With hybrid DFT (HSE06), we obtain for the Mo_{Ga} defect in zinc-blende GaP (ground-state configuration in each charge state) (remark: not checked against measurements) a relaxation volume (charge 0) of 2.0 Å³, a slope of the formation energy with tensile biaxial strain in the (001) plane (charge 0, minimum over orientations) of -21 meV/%, a slope of the formation energy with tensile biaxial strain in the (001) plane (charge 0, maximum over orientations) of 4 meV/%, a slope of the formation energy with tensile strain under uniaxial stress along [110] (charge 0, minimum over orientations) of -10 meV/% and a slope of the formation energy with tensile strain under uniaxial stress along [110] (charge 0, maximum over orientations) of 2 meV/%.
With DFT (r2SCAN), we obtain for the Ti_{Ga}–Be_{Ga} complex in monoclinic Ga2O3 (ground-state configuration in each charge state) (remark: not checked against measurements) a relaxation volume (charge -1, Fermi level at the valence band top) of -3.5 Å³ and a relaxation volume (charge -1, Fermi level at the conduction band bottom) of -10.8 Å³.
Calculations on N on O's site next to Y on Zr's site in monoclinic ZrO2 (space group P21/c) (in its lowest form at each charge) with DFT (r2SCAN) (remark: not checked against measurements) yield a relaxation volume (charge +4, Fermi level at the valence band top) of 17.6 Å³, a relaxation volume (charge +4, Fermi level at the conduction band bottom) of 18.0 Å³, a slope of the formation energy with tensile biaxial strain in the (001) plane (charge +4, Fermi level at the valence band top) of -135 meV/% and a slope of the formation energy with tensile strain under uniaxial stress along [100] (charge +4, Fermi level at the valence band top) of -36 meV/%.
With HSEsol, we obtain for Mg on Al's site next to Y on Al's site in wurtzite AlN (space group P63mc) (in its lowest form at each charge) (remark: not checked against measurements) a relaxation volume (charge 0) of 15.8 Å³, a slope of the formation energy with tensile biaxial strain in the (001) plane (charge 0) of -429 meV/%, a slope of the formation energy with tensile strain under uniaxial stress along [100] (charge 0, minimum over orientations) of -155 meV/% and a slope of the formation energy with tensile strain under uniaxial stress along [100] (charge 0, maximum over orientations) of -143 meV/%.
With DD-r2SCAN, we obtain for the Sn_{Hf}–La_{Hf} complex in monoclinic HfO2 (space group P2_1/c) (ground-state configuration in each charge state) (remark: the pair may not be bound; not checked against measurements) a relaxation volume (charge -3, Fermi level at the valence band top) of 36.5 Å³, a relaxation volume (charge -3, Fermi level at the conduction band bottom) of 32.8 Å³, a slope of the formation energy with tensile biaxial strain in the (001) plane (charge -3, Fermi level at the valence band top) of -450 meV/% and a slope of the formation energy with tensile strain under uniaxial stress along [100] (charge -3, Fermi level at the valence band top) of -319 meV/%.
Calculations on the B_{i} defect in NbSi2 (space group P6_222) (energetically preferred site, B with 4 Si and 4 Nb neighbors) with DFT (r2SCAN) (remark: rough, from a coarse k-mesh) yield a relaxation volume of 5.4 Å³.
Calculations on the S_{i} defect in TaC (space group Fm-3m) (lowest-energy S defect, S replaces C by kick-out, CN = 1 C + 6 Ta, off-lattice displacement of host C) with DFT (r2SCAN) (remark: rough, from a coarse k-mesh) yield a relaxation volume of 20.7 Å³.
Calculations on the v_{Ge}–As_{Ge} complex in alpha-Ge (ground-state configuration in each charge state) with hybrid DFT (HSE06) yield a relaxation volume (charge -2, Fermi level at the valence band top) of -16.9 Å³, a relaxation volume (charge -2, Fermi level at the conduction band bottom) of -33.2 Å³, a slope of the formation energy with tensile biaxial strain in the (001) plane (charge -2, Fermi level at the valence band top, minimum over orientations) of 78 meV/%, a slope of the formation energy with tensile biaxial strain in the (001) plane (charge -2, Fermi level at the valence band top, maximum over orientations) of 142 meV/%, a slope of the formation energy with tensile strain under uniaxial stress along [110] (charge -2, Fermi level at the valence band top, minimum over orientations) of 17 meV/% and a slope of the formation energy with tensile strain under uniaxial stress along [110] (charge -2, Fermi level at the valence band top, maximum over orientations) of 122 meV/%.
With hybrid DFT (HSE06), we obtain for the H_{i}–Ag_{Zn} complex in zinc-blende ZnS (ground-state configuration in each charge state) (remark: not checked against measurements) a relaxation volume (charge 0) of 16.0 Å³, a slope of the formation energy with tensile biaxial strain in the (001) plane (charge 0) of -62 meV/%, a slope of the formation energy with tensile strain under uniaxial stress along [110] (charge 0, minimum over orientations) of -34 meV/% and a slope of the formation energy with tensile strain under uniaxial stress along [110] (charge 0, maximum over orientations) of -29 meV/%.
Calculations on Mo on In's site in zinc-blende InP (space group F-43m) (in its lowest form at each charge) with DFT (r2SCAN) (remark: the spin is unsure) yield a relaxation volume (charge 0) of -10.1 Å³, a slope of the formation energy with tensile biaxial strain in the (001) plane (charge 0) of 39 meV/% and a slope of the formation energy with tensile strain under uniaxial stress along [110] (charge 0) of 19 meV/%.
With DD-r2SCAN, we obtain for the F_{i}–Ga_{In} complex in c-In2O3 (ground-state configuration in each charge state) (remark: not checked against measurements) a relaxation volume (charge 0) of -0.6 Å³.
With DD-r2SCAN, we obtain for the v_{C}–Al_{Si} complex in beta-SiC (ground-state configuration in each charge state) (remark: not checked against measurements) a relaxation volume (charge 0) of 1.5 Å³, a slope of the formation energy with tensile biaxial strain in the (001) plane (charge 0, minimum over orientations) of -70 meV/%, a slope of the formation energy with tensile biaxial strain in the (001) plane (charge 0, maximum over orientations) of 53 meV/%, a slope of the formation energy with tensile strain under uniaxial stress along [110] (charge 0, minimum over orientations) of -80 meV/% and a slope of the formation energy with tensile strain under uniaxial stress along [110] (charge 0, maximum over orientations) of 45 meV/%.
With hybrid DFT (HSE06), we obtain for the Mg_{Ga}–F_{N} complex in hexagonal GaN (ground-state configuration in each charge state) (remark: not checked against measurements) a relaxation volume (charge -1, Fermi level at the valence band top) of 7.3 Å³, a relaxation volume (charge -1, Fermi level at the conduction band bottom) of 1.2 Å³, a slope of the formation energy with tensile biaxial strain in the (001) plane (charge -1, Fermi level at the valence band top) of -45 meV/%, a slope of the formation energy with tensile strain under uniaxial stress along [100] (charge -1, Fermi level at the valence band top, minimum over orientations) of -56 meV/% and a slope of the formation energy with tensile strain under uniaxial stress along [100] (charge -1, Fermi level at the valence band top, maximum over orientations) of 46 meV/%.
Calculations on N on O's site next to Ti on Hf's site in HfSiO4 (space group I41/amd) (in its lowest form at each charge) with DD-r2SCAN (remark: not checked against measurements) yield a relaxation volume (charge -1, Fermi level at the valence band top) of -2.6 Å³, a relaxation volume (charge -1, Fermi level at the conduction band bottom) of -6.5 Å³, a slope of the formation energy with tensile biaxial strain in the (001) plane (charge -1, Fermi level at the valence band top) of 106 meV/%, a slope of the formation energy with tensile strain under uniaxial stress along [100] (charge -1, Fermi level at the valence band top, minimum over orientations) of 45 meV/% and a slope of the formation energy with tensile strain under uniaxial stress along [100] (charge -1, Fermi level at the valence band top, maximum over orientations) of 55 meV/%.
Calculations on the Be_{Ga} defect in cubic GaAs (ground-state configuration in each charge state) with hybrid DFT (HSE06) yield a relaxation volume (charge -1, Fermi level at the valence band top) of -13.3 Å³, a relaxation volume (charge -1, Fermi level at the conduction band bottom) of -32.1 Å³, a slope of the formation energy with tensile biaxial strain in the (001) plane (charge -1, Fermi level at the valence band top) of 69 meV/% and a slope of the formation energy with tensile strain under uniaxial stress along [110] (charge -1, Fermi level at the valence band top) of 34 meV/%.
Calculations on interstitial C in Si2N2O (space group Cmc21) (in the lowest form on its migration path) with hybrid DFT (HSE06) (remark: a rival form or path lies close; not checked against measurements) yield a relaxation volume (charge -2, Fermi level at the valence band top) of 11.6 Å³ and a relaxation volume (charge -2, Fermi level at the conduction band bottom) of -6.9 Å³.